[PBEsol on HSE06 geometries] HfZrO4 [Pc], La on Zr's site next to interstitial H, polar orthorhombic phase, Hf and Zr in alternate (001) planes, charge -1, spin 1/2, about C1 symmetry, nucleus: Zr with 7 O at 2.08 to 2.21 Å, 3.29 Å from the atom with the most spin (remark: not checked against measurements; this charge is never the stable one; the sign means little, as η is near 1): quadrupole coupling eQVzz/h of ⁹¹Zr = -11.6 MHz